Calculated properties

When the etch step (*O)2SiF2 + HF(g) → (*O)SiF3 + *OH (HF breaking the Si-O back bond, with a neighbouring group of the surface as the proton's relay) on hydroxylated (0001) surface of α-quartz SiO2 with 9.7 geminal silanol groups nm⁻² (simulation cell with a 1.44 nm² cross-section parallel to the surface) is calculated with r²SCAN+rVV10 (remark: the saddle covers only a later part of the step), the Bader atomic charge of the reacting silicon atom in the transition-state structure is 3.39 e and the Bader atomic charge of the reacting fluorine atom in the transition-state structure is -0.85 e.